crystal & system & theory & remark & per-cell infrared absorption intensity for light polarized normal to the surface [km/mol] \\
\hline
α-cristobalite SiO₂(101) surface with 4.9 single silanol groups per nm² & band of the symmetric Si-C stretch of CH3 bonded to Si (mixed with the symmetric Si-O stretch of O bonded to two Si; one mode per cell) at the reacting site before the step O-SiMe3* + ZrCl4 → O-ZrCl3* + SiMe3Cl (earlier: SiMe3(NMe2) binds at O-H and loses NMe2 as HNMe2), A_cell = 1.6 nm² & r2SCAN+rVV10 & not checked against measurements; less sure, as it couples to atoms that were held & 5.8 \\
amorphous InGaZnO₄ with 6.9 OH/nm² & band of the Hf-Cl stretch of Cl bonded to Hf (the higher in wavenumber of 2 such; one mode per cell) at the reacting site before the step O-H* + O-HfCl3* → (O)2HfCl2* + HCl (earlier: HfCl4 binds at O-H and loses Cl as HCl), A_cell = 1.2 nm² & PBEsol & not checked against measurements; one small patch, and a learned potential made the glass & 31 \\
Si(100)-(2×1), with one OH and one H on each dimer, and every OH on the same side of the row & band of the Si-O stretch of O bonded to Mo and Si (mixed with the Mo-O stretch of O bonded to Mo and Si; one mode per cell) at the reacting site before the step O-H* + O-MoO2Cl* → (O)2MoO2* + HCl (earlier: MoO2Cl2 binds at O-H and loses Cl as HCl), 1.2 nm² cell & r2SCAN+rVV10 & not checked against measurements & 0.3 \\
hydroxylated (1̄11) face of monoclinic-phase HfO₂ with singly coordinated OH at 2.3 nm⁻² and bridging OH at 2.3 nm⁻² & band of the Hf-O stretch of O bonded to Hf and Mo (mixed with the antisymmetric Hf-O stretch of O bonded to three Hf and Mo; the higher in wavenumber of 2 such; 2 modes per cell) at the reacting site after the step O-H* + O-MoO2Cl* → (O)2MoO2* + HCl (earlier: MoO2Cl2 binds at O-H and loses Cl as HCl), A_cell = 1.3 nm² & r2SCAN+rVV10 & not checked against measurements; other bonds also changed, which the equation doesn't show; the product may have lower forms; less sure, as it couples to atoms that were held & 19 \\
β-Si₃N₄(0001) with surface densities of 6.0 nm⁻² for NH₂ and 6.0 nm⁻² for NH & band of the N-H stretch of weakly hydrogen-bonded NH bonded to two Si (3 modes per cell) at the reacting site before the step N-H* + HfCl4 → N-HfCl3* + HCl, A_cell = 1.5 nm² & PBEsol & not checked against measurements & 56 \\
uncovered (0001) face of ruthenium & band of the antisymmetric C-H stretch of CH3 bonded to three Ru (one mode per cell) at the reacting site after the step AlMe2(OiPr) → AlMe(OiPr)* + Me*, A_cell = 1.0 nm² & PBEsol & not checked against measurements; the product may have lower forms & 0.0 \\
uncovered (111) face of copper & band of the umbrella of CH3 bonded to N (mixed with the antisymmetric deformation of CH3 bonded to Si; 2 modes per cell) at the reacting site after the step SiMe3(NMe2) → SiMe3* + NMe2*, A_cell = 0.9 nm² & r2SCAN+rVV10 & not checked against measurements; the product may have lower forms & 0.6 \\
otherwise H-covered Ge(110) & band of the antisymmetric deformation of CH3 bonded to Si (2 modes per cell) at the reacting site after the step SiH3CH3(g) → SiH2CH3* + H* (at two bonded surface atoms (bare Ge and bare Ge)), 1.4 nm² cell & r2SCAN+rVV10 & not checked against measurements; the product may have lower forms & 1.1 \\
AlN(10-10), with one NH2 on each top Al and one H on each top N & band of the Al-N stretch of NH2 bonded to Al (mixed with the motion of the slab's own bonds; rock of NH2 bonded to Al; 5 modes per cell) at the reacting site after the step N-H* + HfCl4 → N-HfCl3* + HCl, 0.9 nm² cell & r2SCAN+rVV10 & not checked against measurements; noisy force constants; the product may have lower forms & 63 \\
uncovered (110) face of molybdenum & band of the symmetric Mo-C stretch of CH bonded to two C and two Mo (mixed with the Mo-C stretch of CH bonded to two C and Mo; skeletal bend at CH bonded to two C and two Mo; one mode per cell) at the reacting site after the step RuCp2 → Ru(C5H5)* + C5H5*, A_cell = 1.1 nm² & rev-vdW-DF2 & not checked against measurements; the product may have lower forms & 0.1 \\
hydroxylated (0001) surface of α-Al₂O₃ at a bridging OH coverage of 15.3 nm⁻² & band of the O-H stretch of OH bonded to two Al (one mode per cell) at the reacting site after the step O-H* + Ru(EtCp)2 → O-Ru(EtCp)* + EtCpH, A_cell = 1.4 nm² & rev-vdW-DF2 & not checked against measurements; the product may have lower forms & 5.2 \\
uncovered (111) face of rhodium & band of the symmetric N-C stretch of CH3 bonded to N (one mode per cell) at the reacting site before the step NMe2* + H* → HNMe2 (earlier: HNMe2 dissociates at a bond to H), A_cell = 1.0 nm² & rev-vdW-DF2 & not checked against measurements & 4.8 \\